DFT results

Formula & Symmetry & System & Method & Result \\
\hline
Li2GaAlGe2 & R3m & +1.8% shear strain between [11-20] and [0001] & DFT-PBE & mean distance to the nearest neighbour 2.603 Å; shortest distance from Al to its first shell of neighbours 2.600 Å; longest distance from Al to its first shell of neighbours 2.620 Å \\
C1 Hf4 N3 & Pm-3m & under biaxial strain of +0.5% in the (001) plane & PET-MAD-S 1.6 (machine-learned potential) & energy relative to the unstrained cell 1.106 meV/atom; mean in-plane stress, positive in tension 2.942 GPa \\
F6 K1 Na1 Zn2 & Fm-3m & - & HSE03 & computed smallest direct gap 5.519 eV \\
In1 Pb1 & Pm-3m & - & PET-OMat-S (machine-learned potential) & bulk modulus 36 GPa \\